{"compound": "hexagonal Fe3Ge", "method": "DFT-r2SCAN", "bulk modulus [GPa]": 141}
{"compound": "Ba3Fe2O5Br2", "space_group": "I213", "method": "r²SCAN+U", "bulk modulus [GPa]": 68}
{"compound": "Ca8Pt2Au3", "space_group": "Cmmm", "method": "DFT-r2SCAN", "bulk modulus [GPa]": 45}
{"compound": "PaOBr3", "space_group": "C2/m", "method": "r²SCAN+rVV10", "bulk modulus [GPa]": 20}
{"compound": "Mg2ZrPt5", "space_group": "I4/mmm", "method": "DFT-r2SCAN", "bulk modulus [GPa]": 179}
{"compound": "C12H11Br2CuN3", "space_group": "P21", "method": "r²SCAN+rVV10", "bulk modulus [GPa]": 12}
{"compound": "Sr3Ni4Al2", "space_group": "C2/m", "method": "DFT-r2SCAN", "bulk modulus [GPa]": 47}
{"compound": "beta-OsP4", "space_group": "P-1", "method": "DFT-r2SCAN", "bulk modulus [GPa]": 173}
{"compound": "LaScPd2Si2", "space_group": "P-3m1", "method": "DFT-r2SCAN", "bulk modulus [GPa]": 114}
{"compound": "anti-Ruddlesden-Popper Sr4P2O", "space_group": "I4/mmm", "method": "r²SCAN+rVV10", "bulk modulus [GPa]": 56}
{"compound": "TaRhPdPt", "space_group": "I-4m2", "method": "DFT-r2SCAN", "bulk modulus [GPa]": 265}
{"compound": "BaGe6", "space_group": "Cmcm", "method": "DFT-r2SCAN", "bulk modulus [GPa]": 56}
{"compound": "La2Zn3Ge6", "space_group": "Cmcm", "method": "DFT-r2SCAN", "bulk modulus [GPa]": 78}
{"compound": "BaCoN3", "space_group": "C2/m", "method": "DFT-r2SCAN", "bulk modulus [GPa]": 43}
{"compound": "C10H20MgO12", "space_group": "P-1", "method": "r²SCAN+rVV10", "bulk modulus [GPa]": 26}
{"compound": "Ag7Nb(SO4)6", "space_group": "R-3", "method": "DFT-r2SCAN", "bulk modulus [GPa]": 47}
{"compound": "CsMo2O2(PO4)(P2O7)", "space_group": "P2/c", "method": "r²SCAN+U", "bulk modulus [GPa]": 26}
{"compound": "Ba2Cu2F7", "space_group": "P-1", "method": "DFT-r2SCAN", "bulk modulus [GPa]": 40}
{"compound": "Ba2AgScO4", "space_group": "P4/mmm", "method": "DFT-r2SCAN", "bulk modulus [GPa]": 91}
{"compound": "Zr10MoBi5", "space_group": "I422", "method": "DFT-r2SCAN", "bulk modulus [GPa]": 108}
{"compound": "Mg4Ni5Sn6", "space_group": "R3m", "method": "DFT-r2SCAN", "bulk modulus [GPa]": 89}
{"compound": "HfZr2IrAg2Al3", "space_group": "Amm2", "method": "DFT-r2SCAN", "bulk modulus [GPa]": 136}
{"compound": "LaPdZn", "space_group": "Pnma", "method": "DFT-r2SCAN", "bulk modulus [GPa]": 78}
{"compound": "Ca2YMgTe4", "space_group": "P2/m", "method": "r²SCAN+rVV10", "bulk modulus [GPa]": 49}
{"compound": "Sr5In2As6", "space_group": "Pbam", "method": "r²SCAN+rVV10", "bulk modulus [GPa]": 48}
{"compound": "Co2Pd6Cu", "space_group": "Fmmm", "method": "DFT-r2SCAN", "bulk modulus [GPa]": 174}
{"compound": "LaYSc3", "space_group": "C2/m", "method": "DFT-r2SCAN", "bulk modulus [GPa]": 43}
{"compound": "LiV2F6", "space_group": "P42/mnm", "method": "r²SCAN+U", "bulk modulus [GPa]": 89}
{"compound": "Y4BiPSe2", "space_group": "P2/m", "method": "r²SCAN+rVV10", "bulk modulus [GPa]": 78}
{"compound": "Ni5Al", "space_group": "C2/m", "method": "DFT-r2SCAN", "bulk modulus [GPa]": 204}
{"compound": "TaMnFe4", "space_group": "F-43m", "method": "DFT-r2SCAN", "bulk modulus [GPa]": 172}
{"compound": "Ca4AgInN2", "space_group": "Amm2", "method": "DFT-r2SCAN", "bulk modulus [GPa]": 49}